Calculated properties

At the rev-vdW-DF2 level, a sheet of C (space group R-3m) (2 layers) shows a cleavage energy of 0.38 J m⁻².